Calculated properties

amorphous In-Ga oxide (In:Ga = 3:1), Ga atom (bonded to 5 O at 1.89 to 2.18 Å), defect-free, quenched sample 2 by LAK on r2SCAN geometries (remark: such values missed their lab check; a learned potential made the glass) → ⁷¹Ga quadrupolar coupling constant C_Q -7.0 MHz
amorphous Ga2O3, Ga atom (bonded to 5 O; 3.71 Å from the defect) at interstitial H (charge -1; as H on metal; nearest metals Ga at 1.5 Å, Ga at 3.0 Å, Ga at 3.1 Å, Ga at 3.1 Å and Ga at 3.2 Å) by LAK on r2SCAN geometries (remark: such values missed their lab check; a learned potential made the glass; usually not the lowest form at this charge) → ⁷¹Ga quadrupolar coupling constant C_Q 13.9 MHz
Ga-Zn-O in the amorphous phase (Ga:Zn at. ratio 5:1), Ga atom (bonded to 4 O; 3.07 Å from the defect) at an O vacancy holding two H (charge +2; as one H on metal and a hydroxyl; the missing O was bonded to 3 Ga; nearest metals Ga at 1.8 Å, Ga at 1.9 Å, Ga at 2.2 Å, Ga at 3.4 Å and Ga at 3.7 Å) by HSE06 on r2SCAN geometries (remark: such values missed their lab check; a learned potential made the glass) → ⁷¹Ga quadrupolar coupling constant C_Q -24.7 MHz
amorphous InGaZnO4, Ga atom (bonded to 4 O; 3.95 Å from the defect) at an O vacancy holding one H (charge +1; as H on metal; the missing O was bonded to 1 Ga and 2 Zn; nearest metals Zn at 1.9 Å, Zn at 2.1 Å, Ga at 2.1 Å, Zn at 2.8 Å and In at 3.3 Å) by r2SCAN meta-GGA (remark: such values missed their lab check; a learned potential made the glass; includes a lasting rearrangement of the glass) → ⁷¹Ga quadrupolar coupling constant C_Q -14.2 MHz, quadrupolar asymmetry parameter η_Q 0.87
amorphous 2:1:1 indium-gallium-zinc oxide, Ga atom (bonded to 5 O; 3.93 Å from the defect) at an O vacancy (charge +2; the missing O was bonded to 3 In and 1 Zn; nearest metals In at 2.2 Å, In at 2.2 Å, In at 2.4 Å, Zn at 2.9 Å and In at 3.6 Å) by r2SCAN meta-GGA (remark: such values missed their lab check; a learned potential made the glass; includes a lasting rearrangement of the glass) → ⁷¹Ga quadrupolar coupling constant C_Q 12.0 MHz, quadrupolar asymmetry parameter η_Q 0.24
amorphous 1:3:6 indium-gallium-zinc oxide, Ga atom (bonded to 5 O at 1.82 to 2.09 Å), defect-free quenched configuration #2 by r2SCAN with semicore states (remark: such values missed their lab check; a learned potential made the glass) → ⁷¹Ga quadrupolar coupling constant C_Q -24.7 MHz
In-Ga-O in the amorphous phase (In:Ga at. ratio 1:5), Ga atom (bonded to 4 O; 3.86 Å from the defect) at an O vacancy (charge 0; the missing O was bonded to 4 Ga; nearest metals Ga at 1.3 Å, Ga at 1.6 Å, Ga at 2.3 Å, Ga at 2.3 Å and Ga at 3.4 Å) by HSE06 on r2SCAN geometries (remark: such values missed their lab check; a learned potential made the glass) → ⁷¹Ga quadrupolar coupling constant C_Q -11.9 MHz
amorphous 1:3:2 indium-gallium-zinc oxide, Ga atom (bonded to 4 O; 4.00 Å from the defect) at an O vacancy holding one H (charge -1; as H on metal; the missing O was bonded to 2 In and 1 Ga; nearest metals In at 1.4 Å, In at 1.8 Å, Ga at 2.3 Å, Zn at 3.4 Å and Zn at 3.4 Å) by LAK on r2SCAN geometries (remark: such values missed their lab check; a learned potential made the glass; metals trap two of the electrons, and in HSE06 such forms are almost never as stable as charge +1) → ⁷¹Ga quadrupolar coupling constant C_Q 15.6 MHz
amorphous In-Ga-Zn oxide (In:Ga:Zn = 3:1:2), Ga atom (bonded to 4 O; to 5 O without the defect; 2.29 Å from the defect) at an O vacancy (charge 0; the missing O was bonded to 2 In and 1 Ga; nearest metals In at 1.7 Å, In at 1.9 Å, Ga at 2.3 Å, In at 3.3 Å and In at 3.7 Å) by LAK on r2SCAN geometries (remark: such values missed their lab check; a learned potential made the glass; it may ionize in a larger cell; the sign means little, as η is near 1) → ⁷¹Ga quadrupolar coupling constant C_Q -22.0 MHz
amorphous 2:1:2 indium-gallium-zinc oxide, Ga atom (bonded to 4 O; 2.31 Å from the defect) at an O vacancy holding one H (charge +1; as H on metal; the missing O was bonded to 2 Ga and 1 Zn; nearest metals Ga at 1.8 Å, Zn at 2.1 Å, Ga at 2.3 Å, Zn at 2.9 Å and In at 3.2 Å) by LAK on r2SCAN geometries (remark: such values missed their lab check; a learned potential made the glass) → ⁷¹Ga quadrupolar coupling constant C_Q 26.7 MHz
amorphous 1:2:1 indium-gallium-zinc oxide, Ga atom (bonded to 4 O; 2.83 Å from the defect) at an O vacancy (charge +2; the missing O was bonded to 3 Ga; nearest metals Ga at 2.5 Å, Ga at 2.6 Å, Ga at 2.8 Å, Zn at 3.5 Å and Ga at 3.6 Å) by LAK on r2SCAN geometries (remark: such values missed their lab check; a learned potential made the glass; includes a lasting rearrangement of the glass) → ⁷¹Ga quadrupolar coupling constant C_Q 33.3 MHz
In-Ga-O in the amorphous phase (In:Ga at. ratio 1:2), Ga atom (bonded to 5 O; 3.28 Å from the defect) at interstitial H (charge +1; as a hydroxyl; nearest metals Ga at 2.4 Å, Ga at 2.4 Å, Ga at 2.7 Å, Ga at 2.8 Å and Ga at 3.0 Å) by HSE06 on r2SCAN geometries (remark: such values missed their lab check; a learned potential made the glass; includes a lasting rearrangement of the glass) → ⁷¹Ga quadrupolar coupling constant C_Q -14.2 MHz